DFT results

Calculations on the reaction Si* + Hacac(g) → Si(acac)* + H* (on O) at a top Si atom (originally bonded to 4 O) on amorphous SiO2 with 1.4 free OH per nm² (1.45 nm² cell) with RPBE//r²SCAN+rVV10 (remark: not checked against measurements; another Si also takes a fifth neighbour, which the equation doesn't show; one patch of a glass that a learned potential made; the site is in a strained three-membered ring; the surface is metastable, as it has a lower form) yield a ligand uptake energy (negative = exothermic) of -0.57 eV.
Calculations on the etch step H2O2(g) → H2O (near the surface, with no covalent bond to it) + O (on the site's neighbour Si and a further Si), with the surface's Si-Si and P-Si parted (the first reaction of H2O2 near the Si-Si back bond of (*Si)2(*SiH)SiH; doped with P; P in place of a subsurface Si, two bonds from the site) on Si(100)(2×1) with two H atoms per dimer (one on each Si) (in-plane cell area of 1.18 nm²) with r²SCAN+rVV10 (remark: a state is metallic, and so sensitive to the k-mesh; its k-points omit Γ, so the gap may be too wide) yield a computed band gap of the thin slab before the reaction step, including surface states of 0.00 eV and a computed thin-slab band gap including surface states at the transition state of 0.01 eV.
Calculations on the reaction Si2H6* + F* → SiH3SiH2* + HF* on Si/Ti-terminated C54-TiSi2(131) (axes a < b < c) with harmonic transition-state theory on r²SCAN+rVV10//rev-vdW-DF2 (remark: the same calculation in rev-vdW-DF2 missed its lab check on barriers; an adsorbate has partly split) yield a log10 kb (s⁻¹ per site, unit coverages) at 300 °C of 0.7.
Calculations on the reaction Si-CH3 + H2S → Si-SH + CH4 of one molecule with one Si-CH3 bond in amorphous SiC:H dielectric whose H atomic fraction is 42% (represented by Si40C44H60) (one representative 1.86 Å bond, the attacked silicon having 4 C neighbours and the leaving C having 3 H and 1 Si neighbours at 107°, 113° and 114° from the bond, at the transition state) with r²SCAN+rVV10 (remark: the glass is a bond-switching model; the highest of 2 saddles) yield a Bader effective charge of the Si being attacked of 2.34 e, a Bader charge of the leaving carbon of -0.06 e, an atoms-in-molecules (AIM) net charge of the molecule's sulfur of -0.50 e and a net Bader charge on the transferring H of 0.10 e.
With PBEsol, we obtain for a 3-atom ruthenium cluster supported on fluorinated α-Al2O3(0001) at a bridging fluorine coverage of 15.3 nm⁻² (lowest-energy isomer identified, without surface reaction) (remark: the same calculation in r2SCAN+rVV10 missed its lab check; a lower structure may have been missed) a cluster binding energy per atom vs. separated adatoms on the surface (positive = bound) of 3.00 eV, a dissociation energy for loss of one atom as an isolated adatom of 4.53 eV, an E/atom above the bulk metal of 4.75 eV and a binding energy per atom relative to free atoms (positive = bound) of 3.02 eV.
With r²SCAN+rVV10, we obtain for the band of the Al-O stretch of O bonded to Al and two Zn (mixed with the skeletal bend at Zn bonded to four O; one mode per cell) at the reacting site before the step O-H* + O-AlCl2* → (O)2AlCl* + HCl (earlier: AlCl3 monomer binds at O-H and loses Cl as HCl) on amorphous InGaZnO4 with 6.9 OH per nm² (1.2 nm² cell) (remark: one small patch, and a learned potential made the glass; other bonds also changed, which the equation doesn't show) an average length of the stretching bonds of 1.727 Å, a Cartesian interatomic force constant along the bond of 18.8 eV/Å² and a contrib. of named motion to band of 51 %.
With rev-vdW-DF2, we obtain for a single zinc adatom on a bare TaC(100) surface (remark: the same calculation in r2SCAN+rVV10 missed its lab check on metal adatoms) an Eb of the adatom relative to the free atom (negative = bound) of -0.484 eV.
With LAK on r²SCAN geometries, we obtain for an H atom (of a hydroxyl; nearest O at 1.008 and 1.63 Å; its O has Ga at 1.87 Å (which has 4 O), Ga at 2.20 Å (5 O), Ga at 2.31 Å (5 O)) at interstitial H (charge +1; as a hydroxyl; nearest metals Ga at 2.2 Å, Ga at 2.4 Å, Ga at 2.7 Å, Ga at 2.7 Å and Ga at 2.8 Å) in amorphous indium-gallium oxide (1:2 In:Ga) (remark: such values missed their lab check, which had only other elements; a learned potential made the glass; includes a lasting rearrangement of the glass) a ²H QCC (C_Q) of 0.172 MHz and an electric-field-gradient (EFG) asymmetry η of 0.12.
Calculations on Ru at the Ir/α-Al2O3 coincidence phase boundary, (111) plane of Ir against the Al-terminated (0001) plane of α-Al2O3 (one impurity atom per 0.77 nm², near-coincidence match of 3:1 surface cells, in-plane rotation 30°, misfit accommodated by straining Al2O3 -1.1% and -1.1%) with RPBE (remark: the same calculation in r2SCAN missed its lab check; an idealized interface, with no sites tried inside the Al2O3; the cell's two interfaces act on each other across the thin layer) yield an effect of solute on work of separation, per solute atom, Rice-Wang (positive = cohesion-enhancing, negative = embrittling), Ir-side fracture surface carrying the solute of 0.03 eV.
Calculations on layered hexagonal AlN alloyed with Mg and Si (8.33% and 8.33% of the cation sublattice, respectively), flat layers imposed (in-plane lattice fixed to that of wurtzite (0001) at +2% biaxial strain, one Al40Mg4Si4N48 special quasirandom structure) with r2SCAN (remark: not checked against measurements) yield a ΔE relative to the wurtzite film of 284.4 meV per formula unit.
Calculations on phosphorus-doped InSb (F-43m) with a dopant concentration of 4.5×10²⁰ atoms/cm³ (3.12% of the antimony replaced) (periodic dopant array, charge state q = 0, cell fixed to the undoped r2SCAN+rVV10 lattice, no SOC) with LAK on r²SCAN geometries (remark: not checked against measurements) yield a host-band free-carrier density normalised to the dopant density of 0.00.
With HSE06-D3//r²SCAN+rVV10, we obtain for SiF2 adsorbed on bare monoclinic ZrO2(-111) (coverage 0.75 per nm², intact) (remark: not checked against measurements; electrons probably enter the slab's conduction band, so it's sensitive to the cell and method; a bond of the surface opens) an E_ads (negative for stable adsorption) of -1.64 eV.